First-principles data

A gain peak (mostly the symmetric C-H stretch of CH2 bonded to two C) in the infrared difference spectrum (after less before, reacting groups only, field normal to the surface, 20 cm-1 line width) of the step O-H* + Si(nPr)Cl3 → O-Si(nPr)Cl2* + HCl on α-cristobalite SiO2(101) surface with 4.9 single silanol groups per nm² (A_cell = 1.6 nm²) was studied in r2SCAN+rVV10 (remark: not checked against measurements; the product may have lower forms), where its infrared intensity gained (per cell, as that of one line of the same height) equals 9.2 km/mol. Within r2SCAN+rVV10, a gain peak (mostly the symmetric Si-H stretch of SiH2 bonded to C and Ge) in the infrared difference spectrum (after less before, reacting groups only, field normal to the surface, 20 cm-1 line width) of the step SiH3CH3(g) → SiH2CH3* + H* (at neighbouring atoms of two dimers in one row (bare Ge and bare Ge)) on bare Si(001)-2×1 (A_cell = 2.4 nm²) (remark: not checked against measurements; this method's intensities are noisy on Si and Ge, and weak ones by twofold or more; the product may have lower forms) is found to have an infrared intensity gained (per cell, as that of one line of the same height) of 25 km/mol. Within r2SCAN+rVV10, a gain peak (mostly the N-H stretch of hydrogen-bonded NH bonded to two Si; the higher in wavenumber of 2 such) in the infrared difference spectrum (after less before, reacting groups only, field normal to the surface, 20 cm-1 line width) of the step N-H* + SiMe2(NMe2)2 → N-SiMe2(NMe2)* + HNMe2 on β-Si3N4(0001) (NH2: 6.0 nm⁻², NH: 6.0 nm⁻²) (A_cell = 1.5 nm²) (remark: not checked against measurements; the product may have lower forms) is found to have an infrared intensity gained (per cell, as that of one line of the same height) of 23 km/mol.